Crystal, Space group, Method, Remark, Result
tetragonal Zr₂CB, P4/mmm, LDA, doubtful: it includes the strain energy of another functional's geometry, formation energy per atom -0.6 eV atom⁻¹
rhombohedral NiSe, R3m, LDA, -, N(E) within ~0.2 eV of EF 0.555 states/eV per atom